| formula | space group | method | result |
|---|---|---|---|
| IrGaSr₂O₆ | P2₁/c | r2SCAN | elastic stiffness C11 280 GPa; elastic stiffness C12 118 GPa; elastic stiffness C13 145 GPa; elastic stiffness C22 285 GPa; elastic stiffness C23 113 GPa; elastic stiffness C33 276 GPa |
| SrY6Te8 | Fm-3m | r²SCAN+rVV10 | elastic stiffness C11 142 GPa; elastic stiffness C12 14.6 GPa; elastic stiffness C44 21.0 GPa |
| double perovskite RuCoLa₂O₆ | - | r²SCAN+U | elastic stiffness C11 247 GPa; elastic stiffness C12 149 GPa; elastic stiffness C13 126 GPa; elastic stiffness C22 198 GPa; elastic stiffness C23 123 GPa; elastic stiffness C33 269 GPa |
| Ba₂MgB₂O₆ | R-3m | r2SCAN | elastic stiffness C11 229 GPa; elastic stiffness C12 111 GPa; elastic stiffness C13 45.9 GPa; elastic stiffness C33 111 GPa; elastic stiffness C44 13.7 GPa; elastic stiffness C14 20.9 GPa |
| Be₂Ge₂AsP₃ | C2 | r2SCAN | elastic stiffness C46 0.1 GPa |
| Sc₄SrSi₅O₁₇ | P2₁/m | r2SCAN | elastic stiffness C46 19.5 GPa |
| Ga₂HfMg | P4/mmm | r2SCAN | elastic stiffness C11 172 GPa; elastic stiffness C12 41.8 GPa; elastic stiffness C13 59.9 GPa; elastic stiffness C33 192 GPa; elastic stiffness C44 61.2 GPa; elastic stiffness C66 71.3 GPa |
| C₁₂H₁₀B₂N₂O₂ | P2₁/c | r²SCAN+rVV10 | elastic stiffness C44 10.0 GPa; elastic stiffness C55 5.7 GPa; elastic stiffness C66 10.5 GPa; elastic stiffness C15 -2.0 GPa; elastic stiffness C25 0.3 GPa; elastic stiffness C35 -5.5 GPa |
| BaCuRuO5 | P-1 | r2SCAN | elastic stiffness C24 18.7 GPa; elastic stiffness C25 22.4 GPa; elastic stiffness C26 -24.8 GPa; elastic stiffness C34 -41.5 GPa; elastic stiffness C35 0.7 GPa; elastic stiffness C36 -5.3 GPa |
| Ba₃P₃N₇ | P2/c | r2SCAN | elastic stiffness C11 208 GPa; elastic stiffness C12 55.7 GPa; elastic stiffness C13 61.3 GPa; elastic stiffness C22 144 GPa; elastic stiffness C23 53.5 GPa; elastic stiffness C33 185 GPa |
| In₂Au₈Ca | C2/m | r2SCAN | elastic stiffness C11 92.0 GPa; elastic stiffness C12 105 GPa; elastic stiffness C13 85.9 GPa; elastic stiffness C22 121 GPa; elastic stiffness C23 103 GPa; elastic stiffness C33 132 GPa |
| RhCuZnIn | F-43m | r2SCAN | elastic stiffness C11 152 GPa; elastic stiffness C12 145 GPa; elastic stiffness C44 63.6 GPa |